Formula  Symmetry  Case  Theory  Remark  Result
cubic BAs  F-43m  interstitial P, in the lowest form on its migration path  hybrid DFT (HSE06)  not checked against measurements  lowest eigenvalue of the elastic dipole tensor in charge state -1, with the Fermi level at the VBM (positive for lattice expansion) 10.5 eV; intermediate principal double-force moment of the defect (elastic dipole, positive = expansive), charge -1, Fermi level at the top of the valence band 13.1 eV; most positive principal value of the elastic dipole tensor for charge state -1, Fermi level pinned at the VBM (positive for an expansive defect) 35.6 eV
cubic diamond (C)  -  oxygen–oxygen defect pair (OC–OC), lowest-energy configuration for each charge state  DFT (r2SCAN)  the spin is unsure  minimum principal component of the elastic dipole tensor for q = 0 (positive = expansive) -8.1 eV; P2 (q = 0), elastic dipole tensor eigenvalue with P1 ≤ P2 ≤ P3 (positive for expansion) 18.3 eV; largest eigenvalue of the defect force-dipole tensor at charge 0 (positive when the defect expands the lattice) 41.7 eV
wurtzite GaN  P63mc  Sr on Ga's site, in its lowest form at each charge  hybrid DFT (HSE06)  not checked against measurements  lowest eigenvalue of the elastic dipole tensor in charge state -1, with the Fermi level at the VBM (positive for lattice expansion) 18.5 eV; intermediate principal double-force moment of the defect (elastic dipole, positive = expansive), charge -1, Fermi level at the top of the valence band 19.8 eV; most positive principal value of the elastic dipole tensor for charge state -1, Fermi level pinned at the VBM (positive for an expansive defect) 19.8 eV
4H-SiC  -  interstitial boron atom (Bᵢ), in the lowest-lying minimum on its diffusion path  hybrid DFT (HSE06)  a rival form or path lies close; not checked against measurements  lowest eigenvalue of the elastic dipole tensor in charge state +3, with the Fermi level at the VBM (positive for lattice expansion) -7.0 eV; intermediate principal double-force moment of the defect (elastic dipole, positive = expansive), charge +3, Fermi level at the top of the valence band 6.5 eV; most positive principal value of the elastic dipole tensor for charge state +3, Fermi level pinned at the VBM (positive for an expansive defect) 6.5 eV
MnP-type NiSi  -  vacancy–silver defect pair (VNi–AgNi), in the lowest-lying minimum on its diffusion path  DFT (PBEsol)  a rival form or path lies close; not checked against measurements  lowest eigenvalue of the elastic dipole tensor (positive for lattice expansion) 2.9 eV; middle principal value of the elastic dipole tensor Pij (positive = expands the crystal) 4.5 eV; largest eigenvalue of the defect force-dipole tensor (positive when the defect expands the lattice) 4.6 eV
monoclinic HfO₂  -  cobalt incorporated on the hafnium sublattice (CoHf), lowest-energy configuration for each charge state  DD-r2SCAN  the supercell may bias an open shell's anisotropy; not checked against measurements  lowest eigenvalue of the elastic dipole tensor in charge state -1, with the Fermi level at the VBM (positive for lattice expansion) -8.1 eV; intermediate principal double-force moment of the defect (elastic dipole, positive = expansive), charge -1, Fermi level at the top of the valence band -1.6 eV; most positive principal value of the elastic dipole tensor for charge state -1, Fermi level pinned at the VBM (positive for an expansive defect) -0.4 eV
cubic In₂O₃  -  interstitial boron atom (Bᵢ), in the lowest-lying minimum on its diffusion path  DFT (PBEsol)  a rival form or path lies close; not checked against measurements  lowest eigenvalue of the elastic dipole tensor in charge state +3, with the Fermi level at the VBM (positive for lattice expansion) 14.3 eV; intermediate principal double-force moment of the defect (elastic dipole, positive = expansive), charge +3, Fermi level at the top of the valence band 15.5 eV; most positive principal value of the elastic dipole tensor for charge state +3, Fermi level pinned at the VBM (positive for an expansive defect) 19.6 eV
beta-Si₃N₄  -  oxygen–carbon defect pair (ON–CSi), lowest-energy configuration for each charge state  DD-r2SCAN  the supercell may bias an open shell's anisotropy; not checked against measurements  minimum principal component of the elastic dipole tensor for q = 0 (positive = expansive) -19.1 eV; P2 (q = 0), elastic dipole tensor eigenvalue with P1 ≤ P2 ≤ P3 (positive for expansion) -12.7 eV; largest eigenvalue of the defect force-dipole tensor at charge 0 (positive when the defect expands the lattice) 3.1 eV